Within r²SCAN, Ti3Mo5C3 in P4/mmm is found to have a bulk modulus B of 251 GPa.

the tetragonal lead titanate (100)/chalcopyrite magnesium germanium phosphide (001) interface was studied in r2SCAN+rVV10 with HSE06 band edges, where its VBO (PbTiO$_3$ − MgGeP$_2$) equals -1.20 eV and its CBO (PbTiO$_3$ − MgGeP$_2$) equals -0.428 eV.

Within r2SCAN+rVV10, a film of face-centered cubic platinum(100) on trigonal samarium oxysulfide (01-11) (remark: this method failed a lab check: work of separation) is found to have a work of separation of 1.79 J m-2.

Within r2SCAN+rVV10, a film of cubic aluminum arsenide (110) on trigonal Cs$_2$PtC$_2$(10-10) is found to have a work of separation of 0.325 J m-2, a shortest interfacial contact distance of 3.71 Å and an interface dipole Δ of 2.53 eV.

NaPaN$_2$ in #166 was studied in HSE06, where its computed min. direct gap equals 3.83 eV.

the BiAl0.75Sc0.25O3/LaAlO3 heterojunction (substrate: LaAlO3(001)) was studied in a dielectric-dependent hybrid + spin-orbit coupling, where its VBO (BiAl$_{0.75}$Sc$_{0.25}$O$_3$ − LaAlO$_3$) equals 1.07 eV, its computed bandgap of BiAl$_{0.75}$Sc$_{0.25}$O$_3$ equals 3.27 eV and its computed bandgap of LaAlO$_3$ equals 5.68 eV.

Within r²SCAN, ZrTa$_3$Re$_4$ in #123 is found to have a bulk modulus B of 268 GPa.

a film of cubic zinc sulfide (100) on orthorhombic strontium carbonate (101) was studied in r2SCAN+rVV10, where its work of separation equals 0.798 J m-2, its shortest interfacial contact distance equals 2.01 Å and its interface dipole Δ equals 1.39 eV.

Within r2SCAN+rVV10 with HSE06 band edges, a hexagonal BaAg$_5$(0001) contact on tetragonal AgYTe$_2$(001) (remark: this method failed a lab check: a barrier's change between two metals on one substrate) is found to have a Schottky barrier to the conduction band of 0.411 eV and a Schottky barrier to the valence band of 1.03 eV.

Within r2SCAN+rVV10, a film of hexagonal gallium nitride (10-10) on trigonal strontium metaantimonate (11-20), fit 3 is found to have a work of separation of 2.20 J m-2, a shortest interfacial contact distance of 1.85 Å and an interface dipole Δ of -0.219 eV.

Within r2SCAN+rVV10, a film of B1 potassium fluoride (100) on cubic magnesium sulfide (100) is found to have a work of separation of 0.548 J m-2, a shortest interfacial contact distance of 2.50 Å and an interface dipole Δ of -3.43 eV.

the orthorhombic Ag2BaSnSe4(001)/cubic beryllium selenide (100) interface was studied in r2SCAN+rVV10, where its work of separation equals 0.996 J m-2, its shortest interfacial contact distance equals 2.24 Å and its interface dipole Δ equals -1.16 eV.